First-principles data

- calcium ruthenium rhodium carbide (CaRuRhC2) (space group I-4m2, no. 119), (100) face, film thickness 11.1 Å: rev-vdW-DF2 (remark: doubtful: it includes the strain energy of another functional's geometry) E_surf 1.7 J/m^2
- titanium niobium germanide (TiNb4Ge3) (space group I4/mcm, no. 140), (101) face, film thickness 9.0 Å: DFT (r2SCAN) electronic DOS in a window of about ±0.2 eV centered on the Fermi energy 0.647 states/eV per atom
- VRuFePt (space group Pmmm), neutral V vacancy, 32-atom cell: DFT (r2SCAN) (remark: doubtful) average nearest-neighbor outward relaxation at the defect site -0.025 Å, maximum displacement of a host atom from its unrelaxed position 0.124 Å
- Ni-Cu-Al compound NiCu4Al2 (space group R3m, no. 160): DFT (PBEsol) lowest optical phonon frequency at Γ (imaginary shown as negative) 58.28 cm^-1